We ran PBEsol on Ba₃Au₄ (#71) and found that its lowest optical phonon frequency at Γ (imaginary shown as negative) is 28.64 cm^-1. We ran PBEsol on NbMo (P4/nmm) and found that its lowest optical phonon frequency at Γ (imaginary shown as negative) is 141.3 cm^-1. When La₂YO₃ (#164) is calculated with SevenNet-0 (machine-learned potential), the lowest optical phonon frequency at Γ (imaginary shown as negative) is 81.96 cm^-1. When Y₂GeSb (#63) is calculated with PBEsol, the lowest optical phonon frequency at Γ (imaginary shown as negative) is 47.77 cm^-1. When Rb₃AuI₂ (#139) is calculated with PBEsol, the lowest optical phonon frequency at Γ (imaginary shown as negative) is 17.38 cm^-1. When Hf₄TiZn₅ (#123) is calculated with PBEsol, the lowest optical phonon frequency at Γ (imaginary shown as negative) is 55.20 cm^-1. We ran PBEsol on Co₂Pt₂NiAl (#12) and found that its lowest optical phonon frequency at Γ (imaginary shown as negative) is 102.0 cm^-1. We ran PBEsol on Mg₂CdHgSe₄ (#156) and found that its lowest optical phonon frequency at Γ (imaginary shown as negative) is 22.81 cm^-1. We ran PET-OMat-S (machine-learned potential) on CoPt6Ni5 (Cmmm) and found that its lowest optical phonon frequency at Γ (imaginary shown as negative) is 77.06 cm^-1. We ran rVV10 on VCdI4 (C2/m) and found that its lowest optical phonon frequency at Γ (imaginary shown as negative) is 49.00 cm^-1. When Cs₂TlCl₅ (#107) is calculated with PET-OMAD-S+D3(BJ) (machine-learned potential), the lowest optical phonon frequency at Γ (imaginary shown as negative) is 27.53 cm^-1. We ran SevenNet-0 (machine-learned potential) on AgSnSb (#216) and found that its lowest optical phonon frequency at Γ (imaginary shown as negative) is 54.01 cm^-1.